[OFR2] Ge4Bi3InTe10 (Pm): density of states within about 0.4 eV of the Fermi level = 0.224 states/eV per atom
[PBEsol] SnZn2Pt9 (P4/mmm, no. 123), substitutional Au on the Pt site (AuPt) (site 1 of 4), substitution level 1/18: density of states within about 0.4 eV of the Fermi level = 0.643 states/eV per atom